DFT results

- Al3Ga2O8 (No. 12): DFT-r2SCAN root-mean-square displacement of Ga along one axis at 298 K 0.063 Å, root-mean-square displacement of Al along one axis at 298 K 0.063 Å, root-mean-square displacement of O along one axis at 298 K 0.069 Å